## amorphous In-Ga-Zn-O (In:Ga:Zn = 1:1:4), O atom (bonded to 3 Zn at 1.91 to 1.94 Å), defect-free, quenched sample 2
HSE06 on r²SCAN geometries results
remark: such values missed their lab check; a learned potential made the glass
electric quadrupole coupling constant C_Q of the O-17 nucleus: -4.04 MHz

## (2×1)-reconstructed Si(100) surface with one Si–OH and one Si–H per dimer, all Si–OH on the same side of the row, C atom (in C12H33HfN4; bonded to 2 H, N and C; C-N 1.48 Å, C-C 1.51 Å) of reacted Hf(NEtMe)4 (turned into C12H33HfN4 (with H from the slab, on O)), coverage 0.42 per nm²
HSE06 ΔSCF on r²SCAN+rVV10 geometries results
remark: not checked against measurements; other products may be lower
C 1s core-level shift with respect to C bound to 2 H, N and C in gaseous TEMAH: -0.19 eV

## oxygen as an impurity at the asymmetrical 52.2° (3 -4 0)//(2 -11 10) boundary (Σ = 75) in RuAl with the CsCl structure, lowest arrangement found, 1.5 solute atoms per nm²
LAK + Landauer transport results
remark: the same calculation in r2SCAN missed its lab check on pure metals' clean boundaries
additional specific resistance due to the solute: 0.182 fΩ m²
area-normalized resistance: 1.59 fΩ m²
electron reflection coefficient R (mean), (3 -4 0) side incidence: 68.3 %
electron reflection coefficient R (mean), (2 -11 10) side incidence: 68.5 %
area-normalized Landauer conductance: 0.4288 ×10¹⁵ S/m²

## hexagonal gallium nitride, rhodium in an interstitial position, net spin 0 μB at charge +3 and 1 μB at charge +2
DD-r²SCAN results
remark: such values missed their lab check
relaxation energy in charge state +3, from the equilibrium geometry of charge state +2: 0.82 eV
HR factor, q = +3, starting at the q = +2 geometry: 20
energy of the effective phonon mode at charge +3, 1D configuration coordinate for the +3/+2 transition: 37 meV
relaxation energy in charge state +2, from the equilibrium geometry of charge state +3: 0.84 eV
HR factor, q = +2, starting at the q = +3 geometry: 21
energy of the effective phonon mode at charge +2, 1D configuration coordinate for the +3/+2 transition: 36 meV

## monoclinic ZrO2 (space group P21/c), Co on Zr's site, net spin 5 μB at charge +2 and 4 μB at charge +1
HISS results
remark: the same atoms are lower as another defect; the spin is unsure; the host itself traps this carrier about as well; this method missed its lab check
charge-state transition level (2+/+) referenced to the VBM: 0.66 eV
charge-state transition level (2+/+) under the CBM: 5.47 eV

## polar dissociation of an isolated GeHF molecule to GeH⁺ and F⁻ by electron impact
CCSD(T)//ωB97X-D3(BJ) results
remark: not checked against measurements
thermochemical threshold Eth(0 K): 9.71 eV

## P42/nmc-phase ZrO2 with 3.12% Ge cation substitution and uncompensated vacancies on 3.12% of the O sites, stress-free, one quasi-random Zr31GeO62 cell
r2SCAN results
remark: the same calculation in r2SCAN+rVV10 missed its lab check
average low-frequency dielectric constant at constant strain: 49.1
minimum principal value of the static relative permittivity tensor at fixed strain: 20.0
intermediate principal static dielectric constant at constant strain: 61.3
highest principal static relative permittivity at constant strain: 65.9

## gaseous TaF4(OtBu)⁺, doublet, rearranged, cation of: (tert-butoxo)tetrafluorotantalum
ωB97X-D3(BJ) results
minimum Ta-F distance: 1.836 Å
internuclear separation R(Ta–O): 2.101 Å